DFT results

OsAl (space group Pm-3m, No. 221), Cl trapped at a vacancy of Os, chlorine with 8 Al and 5 Os in its coordination shell / r2SCAN meta-GGA / minimum Cl-Al distance 2.57 Å / minimum Cl-Os distance 2.58 Å / Cl offset from the closest perfect-lattice Os position (a vacancy) 0.42 Å